Simulation summary

Within SevenNet-l3i5+D3(BJ) (machine-learned potential), Sc3Y2AlN6 [Cm] is found to have a volume of 11.9 Å³ per atom.

Within revPBE, FeCoF4 [Cmmm, #65] is found to have a volume of 12.7 Å³ per atom.